1. scandium trichloride in R-3, #148, n-type conduction: r2SCAN + SOC (remark: The electrons are so heavy that they may hop rather than move in bands, which the calculation assumes) S (300 K, doping 1e+18 cm⁻³) -808 μV/K, S (300 K, doping 1e+19 cm⁻³) -610 μV/K, S (300 K, doping 1e+20 cm⁻³) -411 μV/K, S (300 K, doping 1e+21 cm⁻³) -213 μV/K